Pt3Ho (Pm-3m, No. 221)
functional: r2SCAN
rigidity modulus: 80.2 GPa
Young modulus: 211 GPa
Poisson ratio: 0.32
mass density: 18.4 g/cm³
B: 194 GPa
universal anisotropy factor AU: 0.26